Simulation summary

The (110) surface of NiCu2Al in F-43m (10.1 Å film) was studied in SevenNet-0 (machine-learned potential), where its surface energy equals 1.37 J/m².
The (11-20) surface of Ni2GaAl2 in P3m1 (8.0 Å film) was studied in PBEsol, where its surface energy equals 1.76 J/m².
Within PBE, the (110) cubic tantalum carbide surface (7.9 Å thick film) (remark: doubtful: it includes the strain energy of another functional's geometry) is found to have a surface energy of 3.31 J/m². When TaC (phase not stated) is measured, the mean surface energy is 1.29 J/m² (1373 K).
the (010) FeMgF4 surface in Cmmm (6.8 Å thick film) was studied in MACE-MPA-0 (machine-learned potential), where its surface energy equals 0.53 J/m².